formula & space group & functional & average C-site bond length (4 nearest neighbors) [angstrom] \\
\hline
PbC$_2$Si$_5$ & Cm & r²SCAN & 1.970 \\
CSi$_2$ & C2/m & r²SCAN & 1.854 \\
Ge$_3$C & C2/m & r²SCAN & 2.049 \\